Calculated properties

With HSE06, we obtain for the (10-10) surface of 4H-Ge (space group P63/mmc) (10.4 Å film, hydrogen-capped) an electron affinity of 3.3 eV.
With HSE06, we obtain for the ordered Hf0.5Ti0.5O2 (1 0 0) surface (space group I-4m2) (slab thickness = 3.9 Å) an electron affinity of 2.9 eV.
With rSCAN, we obtain for a sheet of AlNbN2Br2 (space group Pm) (1-layer) (remark: doubtful) an electron affinity of 4.4 eV.
Calculations on the SnGe2Te3 (0 1 0) surface (space group Cm) (slab thickness = 6.5 Å) with HSE06@PBE yield an electron affinity of 4.2 eV.
Calculations on the CdMgSSe (11-20) surface (space group R3m) (slab thickness = 8.3 Å) with HSE06@PBE yield an electron affinity of 3.7 eV.
Calculations on the (0 1 0) surface of tantalum(V) oxide (Ta2O5) (space group Pmmn) (slab thickness = 13.1 Å) with PBE yield an electron affinity of 4.5 eV. When Ta2O5 (phase not stated) is measured, the electron affinity is 3.3 eV.
Calculations on the Li2CdZnP2 (11-20) surface (space group R3m) (slab thickness = 4.2 Å) with PBE0@PBE yield an electron affinity of 2.2 eV.
Calculations on the In5P2AsSb2 (11-20) surface (space group R3m) (slab thickness = 8.7 Å) with r2SCAN+rVV10 yield an electron affinity of 3.9 eV.
With SCAN, we obtain for the SnSi2 (1 0 0) surface (space group I-4m2) (hydrogen-terminated film, 4.1 Å thick) an electron affinity of 3.5 eV.
With vdW-DF-C09, we obtain for the (010) surface of CaF2 (space group Pnma) (5.5 Å film) an electron affinity of 0.8 eV.
Calculations on the (11-20) surface of Ga5P4As (space group R3m) (3.9 Å film) with PBE+D3 yield an electron affinity of 3.6 eV.
Calculations on the ordered In0.25Al0.75N (11-20) surface (space group P3m1) (slab thickness = 6.4 Å) with PBE yield an electron affinity of 3.9 eV.
Calculations on the (0 1 0) surface of aluminium niobate (AlNbO4) (space group Pnc2) (slab thickness = 6.9 Å) with HSEsol yield an electron affinity of 4.4 eV.
Calculations on the (010) surface of TiO2-II (space group Pbcn) (5.5 Å film) with PBE yield an electron affinity of 4.6 eV. Experimentally, TiO2 (phase not stated) has an electron affinity of 4.2 eV (approximate, solar cell photoanode).
With HSE06@PBE, we obtain for the (100) surface of RbNaLi2O2 (space group Pmn21) (6.9 Å film) an electron affinity of 1.4 eV.
Calculations on the SnSi2Ge3 (0 1 0) surface (space group Imm2) (hydrogen-terminated film, 6.1 Å thick) with HSEsol yield an electron affinity of 3.1 eV.